Simulation summary

| crystal | case | functional | remark | surface energy per unit area (mean of both faces, relative to the crystal and free H2O at 0 K) [J/m^2] | average adsorption energy E_ads per H2O molecule, referenced to the clean slab (negative if favourable) [eV] |
|---|---|---|---|---|---|
| M-phase (P21/c) Hf0.5Zr0.5O2 (-101) film with 8 layers of metal ions and vacuum on both sides | hafnium and zirconium occupying alternate planes, 5 H2O added to each face of the 35 Å² cell | r²SCAN+rVV10 | this method missed its lab check | -0.91 | -1.151 |